According to DFT-PBEsol, AlInSc2N4 [R3m, rhombohedral] (R3m order with 20% unlike pairs) has an E − E(R-3m order, 40% unlike pairs) of -14.15 meV atom⁻¹.